| crystal | symmetry | system | theory | remark | result | experiment |
|---|---|---|---|---|---|---|
| ordered Ge0.75Si2.25N4 | P-6 | - | hybrid DFT (HSE06) | - | computed minimum direct band gap 5.36 eV; computed Eg (with SOC) 5.26 eV | - |
| HfCuSi | Pnma | - | DFT (r2SCAN) | - | magnetic moment per atom 0.00 μB per atom | - |
| DyCuS2 | R-3m | phosphorus dopant on a sulfur site | r2SCAN, against HSE06's band edges | 4f levels left out | acceptor CTL w.r.t. VBM 1.08 eV; depth of the defect's deepest level from the nearer band edge 1.08 eV | - |
| Ca4Rh3H12 | Im-3m | (211) face | DFT (r2SCAN) | - | specific surface energy 1.04 J m⁻² | - |
| Nd2NiIn | Cmcm | (111) face, no spin | DFT (PBEsol) | - | specific surface energy 0.98 J m⁻² | - |
| fluorite-type PtGa2 | - | - | DFT (r2SCAN) | - | bulk modulus B0 135 GPa | - |
| EuHg7Zn8Se8S8 | R3m | (01-18) face | DFT (r2SCAN) | - | specific surface energy 0.34 J m⁻² | - |
| YAgTe2 | P3m1 | - | r2SCAN+rVV10 | - | ρ 5.99 g/cm³; E_hull (compound itself excluded from the hull) 31 meV/atom; cohesive energy per atom 4.18 eV atom⁻¹ | density = 6.6 g/cm³ (trigonal, CuScS2 type, X-ray) |
| MnPd3Zn2 | P2/m | (001) face | DFT (r2SCAN) | on (001), next to Pd and Zn | EFS(H2S dissociation, adjacent fragments, r²SCAN) -0.50 eV | - |
| Ni3Si | Pm-3m | - | DFT (r2SCAN) | - | area-averaged γ of the equilibrium crystal shape (ECS) 2.33 J m⁻²; dominant facet family's share of the equilibrium crystal shape (ECS) area 52 %; flatness of the equilibrium crystal shape 1; degree of elongation of the equilibrium particle shape 1; sphericity of the Wulff shape 0.95; formation energy of a 5 nm nanoparticle -0.246 eV atom⁻¹ | - |
| LaCu4Al | Cmmm | (131) face | DFT (r2SCAN) | - | specific surface energy 1.33 J m⁻² | - |
| AuZn4 | I4/m | - | r2SCAN+rVV10 | - | bulk modulus B0 118 GPa | - |